Computed values

Crystal	Symmetry	Theory	net magnetic moment μ [μ_B/atom]
chromium thiochloride	Pmmn	r2SCAN+rVV10	1.00
cupric selenate	C2221	r²SCAN	0.17
Ba2NpZrO6	C2/m	r²SCAN	0.00
YUS3	Pnma	r²SCAN	0.00